DFT results

1. In₄PSb₃ (P3m1, no. 156), (0001)-plane biaxial strain: -1.6%: vdW-DF2 calculated electronic band gap 0.00 eV
2. Pt₂CoNi (I-4m2, no. 119): PBEsol calculated electronic band gap 0.00 eV
3. Sc₂GeSiO₇ (Cm, no. 8), cell parameters taken from In₂GeSiO₇: PBEsol calculated electronic band gap 4.24 eV
4. TiTa (Cmmm, no. 65): r2SCAN+SOC calculated electronic band gap 0.00 eV